Crystal & Symmetry & Method & ∂E$_{g}$/∂p [meV/GPa] & Computed band gap volume deformation potential [eV] & Computed rate of change of the minimum vertical gap with the natural logarithm of volume [eV] & Hydrostatic bulk modulus [GPa] \\
\hline
Cs$_{3}$H$_{5}$Zn & I4/mcm & DFT (r2SCAN) & -152 & 2.06 & 2.06 & 13.5 \\